Calculations on the (010) surface of Sr2CaAu (space group Pnma) (15.5 Å film) with PET-OMAD-S (machine-learned potential) yield a surface energy of 0.33 J/m².
Calculations on the (100) surface of tetragonal AsGeNb (space group P4/nmm) (10.7 Å film) with r2SCAN+D3(BJ) yield a surface energy of 1.98 J/m².
Calculations on the (110) surface of cubic FeGaMnMo (space group F-43m) (6.1 Å film) with r²SCAN (remark: doubtful: the reference from which the result counts may be unsound) yield a surface energy of 1.58 J/m².
With PET-OMat-S+D3(BJ) (machine-learned potential), we obtain for the (11-20) surface of rhombohedral ordered In$_{0.6}$Al$_{0.4}$P$_{0.6}$Sb$_{0.4}$ (space group R3m) (8.4 Å film) a surface energy of 0.64 J/m².
With HSEsol, we obtain for the (110) surface of tetragonal Mo$_5$Nb$_4$Ti (space group P4/mmm) (9.0 Å film) (remark: doubtful: it includes the strain energy of another functional's geometry) a surface energy of 2.87 J/m².
With SevenNet-l3i5 (machine-learned potential), we obtain for the (110) surface of full-Heusler Ni$_2$SnTi (4.3 Å film) a surface energy of 0.93 J/m².
With MACE-MPA-0 (machine-learned potential), we obtain for the (010) surface of monoclinic AgO$_6$Sr$_5$ (space group C2/m) (15.8 Å film) a surface energy of 1.08 J/m².
Calculations on the (010) surface of orthorhombic PdSnZr (space group Pnma) (9.0 Å film) with HSE12s (remark: doubtful: it includes the strain energy of another functional's geometry) yield a surface energy of 1.56 J/m².
With PET-OMat-S (machine-learned potential), we obtain for the (0001) surface of Nb2Co3Zn2 (space group R-3m) (12.6 Å film) a surface energy of 1.04 J/m².
With HSE03, we obtain for the (101) surface of tetragonal CoPtZr$_4$ (space group P4/mcc) (6.2 Å film) (remark: doubtful: it includes the strain energy of another functional's geometry) a surface energy of 1.81 J/m².
With HSEsol, we obtain for the (110) surface of tetragonal FePt$_2$W (space group P4/mmm) (7.7 Å film) (remark: doubtful: it includes the strain energy of another functional's geometry) a surface energy of 2.94 J/m².
Calculations on the (100) surface of orthorhombic Cl$_5$CsPb$_2$ (space group Immm) (10.8 Å film) with PET-OMAD-S+D3(BJ) (machine-learned potential) yield a surface energy of 0.38 J/m².
With r²SCAN, we obtain for the (001) surface of Mn2Fe2Co3 (space group I4/mmm) (9.9 Å film) a surface energy of 0.66 J/m².
Calculations on the (010) surface of monoclinic AlNbO$_7$Sc$_2$ (space group Cm) (4.4 Å film) with r2SCAN+rVV10 yield a surface energy of 1.57 J/m².
With PBEsol, we obtain for the (0001) surface of trigonal AlFe$_2$ (space group P-3m1) (10.2 Å film) a surface energy of 2.92 J/m².
With EAM (force field), we obtain for the (110) surface of tetragonal MoNi$_2$Ti$_3$ (space group P4/mmm) (6.6 Å film) a surface energy of 1.68 J/m².